r2SCAN+U run on Ca2FeTaO6 (R3) finished: calculated direct gap Eg^dir = 2.95 eV
r²SCAN run on V2BiO6 (No. 12) finished: calculated direct gap Eg^dir = 0.50 eV
HSE run on dimagnesium titanate (No. 55) finished: calculated direct gap Eg^dir = 4.24 eV
HSE run on scandium oxide chloride (No. 59) finished: calculated direct gap Eg^dir = 6.00 eV
HSE run on ThTl2F6 (No. 189) finished: calculated direct gap Eg^dir = 4.70 eV
HSE run on RbBrCl2 (No. 66) finished: calculated direct gap Eg^dir = 2.81 eV
HSE run on HfCa2O4 (No. 55) finished: calculated direct gap Eg^dir = 5.48 eV
r2SCAN0 run on sodium magnesium trifluoride (No. 167) finished: calculated direct gap Eg^dir = 10.57 eV, mass per unit volume = 3.12 g/cc, formation energy with respect to competing phases = 12 meV/atom; vs expt.: NaMgF3 (neighborite, Pnma): density 3.03 g/cm³ (measured specific gravity)